Simulation summary

| formula | functional | DMC correction to the cohesive energy [eV atom⁻¹] |
|---|---|---|
| alpha-SeO<sub>2</sub> | diffusion Monte Carlo on cohesion (with LDA's fixed nodes, against r²SCAN) | -0.16 |